Crystal & Symmetry & System & Method & Result \\
\hline
monoclinic Ag$_{2}$Cu$_{7}$ & C2/m, monoclinic & - & r2SCAN & density of states N(E) averaged over approximately E$_{F}$ ± 0.2 eV 0.273 states/eV per atom \\
tetragonal SrSc$_{4}$Zn$_{5}$(110) slab & P4/mmm, tetragonal & thickness t = 7.2 Å & PBEsol & surface formation energy 1.16 J/m2 \\
SrAuSbSe3 & P21/m & (010) surface, 8.0 Å film & rMS-RPBEl & calculated direct band gap 1.190 eV \\
tetragonal Ti$_{2}$NbSn & P4$_{2}$/mmc, tetragonal & $\mathrm{Hf_{Nb}}$, 1/8 substitution & PBEsol & density of states N(E) averaged over approximately E$_{F}$ ± 0.4 eV 1.383 states/eV per atom \\
tetragonal AuCu$_{2}$SiS$_{4}$(100) slab & I$\bar{4}$2m, tetragonal & thickness t = 5.4 Å & PBEsol & work function Φ 5.96 eV \\
Y3GeTe2 & C2/m & Hf substituting for Y (site 2 of 2), 1 in 18 & PET-MAD-S 1.6 (machine-learned potential) & ΔE$_{sub}$ 2.13 eV \\
monoclinic Y$_{2}$ZnSi & C2/m, monoclinic & - & HSE06 & calculated bandgap energy 0.00 eV \\
SrGeSe3 & C2/m & (001) surface, 18.8 Å film & LDA & calculated direct band gap 1.384 eV \\
trigonal La$_{3}$Pd$_{6}$Zn$_{2}$Al & P$\bar{3}$m1, trigonal & - & PBEsol & average volume per atom 19.9 Å3/atom \\
rhombohedral Mg$_{2}$La$_{3}$Al$_{7}$ & R$\bar{3}$m, rhombohedral & - & LDA & density of states N(E) averaged over approximately E$_{F}$ ± 0.4 eV 0.402 states/eV per atom \\
tetragonal Ca$_{2}$PdPtIn$_{12}$ & I4/mmm, tetragonal & - & PBEsol & heat of formation -0.31 eV atom⁻¹ \\
Na2MnH6 & Fm-3m & - & HSE06 & net magnetic moment μ 0.33 Bohr magnetons per atom \\